r2SCAN run on beta-Ga2O3 (C2/m), C on O's site next to Zn on Ga's site, in its lowest form at each charge (remark: the supercell may bias an open shell's anisotropy; not checked against measurements) finished: slope of the formation energy with tensile biaxial strain in the (001) plane (charge 0) = -204 meV/%, slope of the formation energy with tensile strain under uniaxial stress along [100] (charge 0) = -111 meV/%